First-principles data

product complex of the gas-phase ligand exchange Ru(C2H5)Cp(CO)2 + BCl3 → RuCpCl(CO)2 + BCl2CH2CH3, in the singlet electronic state by ωB97X-D3(BJ) -> Ru-C bond length (bond that breaks during the reaction) 3.98 Å, MBO(Ru–C) for the bond broken during the reaction 0.00, B-Cl bond length (bond that breaks during the reaction) 2.11 Å, MBO(B–Cl) for the bond broken during the reaction 0.61, Ru–Cl separation for the bond created by the reaction 2.39 Å, MBO(Ru–Cl) for the bond formed during the reaction 0.71
transition state of the gas-phase reaction Ru(C2H5)Cp(CO)2 + Si(O)(OSiH3)2 → Ru(OSi(OSiH3)2(CH2CH3))Cp(CO)2, singlet path, step 1 of 2; second reactant: a molecular model of a silanone, which is an Si=O; surface modeled: silica by ωB97X-D3(BJ) -> Ru-C bond length (bond that breaks during the reaction) 2.20 Å, MBO(Ru–C) for the bond broken during the reaction 0.69, Ru–O separation for the bond created by the reaction 3.23 Å, MBO(Ru–O) for the bond formed during the reaction 0.04, Si–C separation for the bond created by the reaction 2.31 Å, MBO(Si–C) for the bond formed during the reaction 0.30